Computed values

Si (Fd-3m) doped with 1.56 at.% substitutional Be (7.7×10²⁰ cm⁻³), periodically repeated neutral dopants, lattice constants fixed at the undoped r2SCAN values, no SOC
functional: r2SCAN
remark: not checked against measurements
E_VBM − EF of the pure host at equal hole concentration with a homogeneous compensating background charge: 0.394 eV

BAs (space group F-43m) doped with Ge to 2.3×10²¹ cm⁻³ (6.25% substitution of As), periodically repeated neutral dopants, lattice constants fixed at the undoped r2SCAN values, no SOC
functional: LAK on r²SCAN geometries
remark: not checked against measurements
hole Fermi energy Ev − EF of the undoped host at equal hole density in the rigid-band approximation: 0.590 eV
rigid-band density of states at the Fermi level of the undoped host at the same hole concentration: 6.5e+21 per eV per cm³

GaAlAs2 (P-4m2) with Mg on 3.12% of the Al sites (3.4×10²⁰ cm⁻³), ordered alloy, periodic array of neutral dopants, at the undoped r2SCAN lattice, no spin-orbit coupling
functional: r2SCAN
remark: not checked against measurements
energy difference between the valence band edge and the Fermi level (Ev − EF): 0.115 eV
Fermi level position below the conduction band minimum: 1.533 eV

V-doped SiGe (F-43m, 3.7×10²⁰ cm⁻³, 1.56% of Ge sites substituted), periodically doped ordered alloy, neutral impurities, r2SCAN cell parameters from before doping, excluding SOC
functional: TASK on r²SCAN geometries
remark: not checked against measurements
hole Fermi energy Ev − EF of the undoped host at equal hole density in the rigid-band approximation: 0.213 eV
rigid-band density of states at the Fermi level of the undoped host at the same hole concentration: 2.7e+21 per eV per cm³

N-doped ZnTe (F-43m, 2.8×10²⁰ cm⁻³, 1.56% of Te sites substituted), ordered neutral dopants, r2SCAN+rVV10 lattice parameters of the pristine host, spin-orbit coupling neglected
functional: LAK on r²SCAN geometries
remark: not checked against measurements
E_VBM − EF of the pure host at equal hole concentration with a homogeneous compensating background charge: 0.102 eV

InSb (F-43m) with Cd on 3.12% of the In sites (4.5×10²⁰ cm⁻³), periodic array of neutral dopants, at the undoped r2SCAN+rVV10 lattice, no spin-orbit coupling
functional: TASK on r²SCAN geometries
remark: not checked against measurements
E_VBM − EF of the pure host at equal hole concentration with a homogeneous compensating background charge: 0.210 eV

AlP (F-43m) with Zn on 6.25% of the Al sites (1.5×10²¹ cm⁻³), periodic array of neutral dopants, at the undoped r2SCAN lattice, no spin-orbit coupling
functional: HSE06 on r²SCAN geometries
remark: not checked against measurements
E_VBM − EF of the pure host at equal hole concentration with a homogeneous compensating background charge: 0.219 eV

GaP (F-43m) with Si on 1.56% of the P sites (3.9×10²⁰ cm⁻³), periodic array of neutral dopants, at the undoped r2SCAN lattice, no spin-orbit coupling
functional: LAK on r²SCAN geometries
remark: not checked against measurements
E_VBM − EF of the pure host at equal hole concentration with a homogeneous compensating background charge: 0.131 eV

crystalline germanium (Fd-3m) doped to 1.4×10²¹ cm⁻³ with substitutional cadmium (3.12 atomic percent), non-SOC calculation, ordered array of neutral impurities, host at its undoped r2SCAN lattice constants, conduction band edge defined at L
functional: r2SCAN
remark: not checked against measurements
hole Fermi energy Ev − EF of the undoped host at equal hole density in the rigid-band approximation: 0.729 eV
rigid-band density of states at the Fermi level of the undoped host at the same hole concentration: 6.9e+21 per eV per cm³